First-principles data

When single Hf atom on freestanding single-vacancy (SV) graphene, one C atom removed is calculated with HSE06+rVV10 on r²SCAN+rVV10 geometries (remark: the same calculation in r2SCAN+rVV10 missed its lab check), the binding energy (at its deepest site, against the free atom, positive if bound) is 9.02 eV, the energy relative to the free atom (at the transition state for passing through) is -3.73 eV, the energy relative to an adatom on the pristine sheet (at its deepest site) is -7.40 eV and the energy relative to an adatom on the pristine sheet (at the transition state for passing through) is -2.10 eV.

We ran scalar-relativistic PBE0 on the isolated neutral Be–W diatomic system (b = 0 trajectory on the lowest electronic state found, as a function of relative translational energy) (remark: not checked against measurements) and found that its distance of closest approach (at 300 eV) is 0.579 Å, its distance of closest approach (at 1000 eV) is 0.3863 Å and its distance of closest approach (at 3000 eV) is 0.2471 Å.